DFT results

Y2Ir3AuGe4 (space group P-4m2) by r2SCAN meta-GGA -> Ge 4s orbital occupancy per atom 1.4, centre of gravity of the occupied Ge 4s states with respect to the Fermi energy -9.63 eV, Ge 4p orbital occupancy per atom 2.9, centre of gravity of the occupied Ge 4p states with respect to the Fermi energy -4.11 eV
Ba4Pd2CuZn (space group P-6m2) by r2SCAN+rVV10 -> Zn 3d orbital occupancy per atom 10, centre of gravity of the occupied Zn 3d states with respect to the Fermi energy -7.36 eV